{"formula": "Ti6VMoC4", "sg": "R3m", "case": "neutral O interstitial, 24-atom cell, from the pure elements", "xc": "r2SCAN", "energy of formation [eV]": -6.2}
{"formula": "Sc₂Ga₂Al", "sg": "P4/mbm", "case": "neutral antisite Al on the Sc sublattice, 30-atom cell, μi = μi(pure element)", "xc": "r2SCAN", "energy of formation [eV]": 2.1}